Simulation summary

DFT (r2SCAN) predicts that YCdSn (No. 139) has a phonon-limited resistivity at 300 K along the best direction in r2SCAN of 13.89 μΩ cm, a ratio of the highest to the lowest resistivity by direction in r2SCAN of 2.7, a phonon-limited resistivity at 77 K by Ziman's formula in r2SCAN of 3.26 μΩ cm, a rise of the phonon-limited resistivity with temperature at 300 K in r2SCAN of 0.351 % per K, a Drude lifetime of the electrons at 300 K of 20.4 fs and a plasma energy in r2SCAN of 3.70 eV.
r2SCAN+rVV10 predicts that 3R-ZrCl$_2$ has a holes' distance to the next band at their edge of 3.00 eV, an electrons' least distance to the next band, among the states near their edge of 0.53 eV, a holes' least distance to the next band, among the states near their edge of 3.00 eV and a mean hole mass within the layers of 0.47 mₑ.